Computed values

transition-state theory on optB88-vdW//r2SCAN+rVV10 predicts that RuO4 adsorbed on a full inhibitor layer of 1,2,4-triazole (bound by triazole → C2H2N3* + ½ H2; 5.6 per nm²), less one molecule per cell, on bare TiN(100) slab (cell footprint 1.78 nm², gas pressure set to 10 Pa) (remark: not checked against measurements; with estimated vibrations) has a log10 of the fractional coverage of physisorbed or chemisorbed intact molecules in equilibrium with the gas at 250 °C, not counting reactions of 0.0. transition-state theory on optB88-vdW//r2SCAN+rVV10 gives tetrakis(tert-butoxo)hafnium adsorbed on a full inhibitor layer of bis(dimethylamino)dimethylsilane (bound by SiMe2(NMe2)2 + H* → SiC4H12N* + C2H7N; 2.1 per nm²) on amorphous SiO2 with 4.1 OH per 100 Å² of surface (cell footprint 1.45 nm², gas pressure set to 10 Pa) (remark: not checked against measurements; crowded by its periodic images; one patch of a glass that a learned potential made; the slab has a lower form; with estimated vibrations) a log10 of the fractional coverage of physisorbed or chemisorbed intact molecules in equilibrium with the gas at 250 °C, not counting reactions of -4.8. transition-state theory on optB88-vdW//r2SCAN+rVV10 predicts that HfCl4 adsorbed on a full inhibitor layer of CF3COOH (bound by CF3COOH + NH2* → C2O2F3* + NH3; 3.4 per nm²) on a-Si3N4 with 4.3 NH2/nm² and 4.3 NH/nm² (cell footprint 1.16 nm², gas pressure set to 10 Pa) (remark: not checked against measurements; one patch of a glass that a learned potential made; the slab has a lower form; with estimated vibrations) has a log10 of the fractional coverage of physisorbed or chemisorbed intact molecules in equilibrium with the gas at 250 °C, not counting reactions of -5.0. transition-state theory on r2SCAN+rVV10 gives HfCl4 adsorbed on a full inhibitor layer of HCOOH (bound by HCOOH → CHO2* + ½ H2; 7.4 per nm²) on bare (110) face of tungsten (cell footprint 1.48 nm², gas pressure set to 10 Pa) (remark: not checked against measurements; with estimated vibrations) a log10 of the fractional coverage of physisorbed or chemisorbed intact molecules in equilibrium with the gas at 250 °C, not counting reactions of 0.0.